{"formula": "Ba₂ZnP₂", "sg": "Ibam, No. 72", "xc": "r2SCAN with spin-orbit coupling", "VB-edge spin splitting Δ_v from r2SCAN [meV]": 0.000, "valence-band-edge Rashba constant calculated with r²SCAN [eV Å]": 0.00, "spin splitting at the bottom of the conduction band with the r2SCAN meta-GGA [meV]": 0.000, "CBM Rashba splitting parameter calculated with r²SCAN [eV Å]": 0.00, "ΔE_valley (VBM, r2SCAN) [meV]": 0.000}
{"formula": "PbLa₂Se₄", "sg": "I4̄2d, No. 122", "xc": "r2SCAN with spin-orbit coupling", "VB-edge spin splitting Δ_v from r2SCAN [meV]": 0.000, "spin splitting at the bottom of the conduction band with the r2SCAN meta-GGA [meV]": 16, "ΔE_valley (VBM, r2SCAN) [meV]": 0.000}